Simulation summary

## TaW2Mo2 in R-3m, #166, (0001) surface plane, 13.7 Å thick film
HSE03 results
calculated VBM–CBM gap: 0.0 eV

## magnesium metatitanate in P-1, #2, (010) surface plane, 9.7 Å thick film
mTASK results
calculated VBM–CBM gap: 4.7 eV
measured: bulk MgTiO3 (R-3): band gap 3.7 eV (298 K)